First-principles data

r2SCAN+rVV10 shifted to the HSE06 gap predicts that KRuBr5 (#2) has a n(589 nm) at 11° from c of 3.01, a n(589 nm, E nearly ⊥ ac) of 3.41 and an index of refraction at 9° to the a-axis for a wavelength of 589 nm of 3.95.